Calculated properties

With DFT-PBEsol, we obtain for magnesium migration along a Σ5 [001](210) symmetric tilt grain boundary of bcc-Mo (remark: the same calculation in r2SCAN missed its lab check) a relative energy of substitutional Mg, referenced to the most stable Mg state there of 0.00 eV, an energy of substitutional Mg paired with an Mo-site vacancy, relative to the lowest-energy Mg state there of 0.47 eV and an energy of the Mg interstitial/interstitialcy relative to the lowest-energy Mg configuration there of 2.16 eV.
With RPBE, we obtain for Mg GB diffusion, Σ5 (001) twist boundary in fcc Al (remark: the same calculation in r2SCAN missed its lab check) a relative energy of substitutional Mg, referenced to the most stable Mg state there of 0.00 eV, an energy of substitutional Mg paired with an Al-site vacancy, relative to the lowest-energy Mg state there of 0.38 eV and an energy of the Mg interstitial/interstitialcy relative to the lowest-energy Mg configuration there of 0.86 eV.
Calculations on Mg diffusion along the coincidence interface of Cu(111) with Ti-terminated TiN(111) (matched at 4:3 surface cells, rotated by 30°, TiN strained by -2.4% and -2.4%) with RPBE (remark: the same calculation in r2SCAN missed its lab check; an idealized interface) yield a relative energy of substitutional Mg, referenced to the most stable Mg state there of 0.00 eV and an energy of substitutional Mg paired with an Cu-site vacancy, relative to the lowest-energy Mg state there of 0.70 eV.
Calculations on Mg diffusion along the Σ9 (221)[1-10] symmetric tilt grain boundary in fcc Rh with DFT-PBEsol (remark: the same calculation in r2SCAN missed its lab check) yield a relative energy of substitutional Mg, referenced to the most stable Mg state there of 0.00 eV, an energy of substitutional Mg paired with an Rh-site vacancy, relative to the lowest-energy Mg state there of 0.50 eV and an energy of the Mg interstitial/interstitialcy relative to the lowest-energy Mg configuration there of 1.94 eV.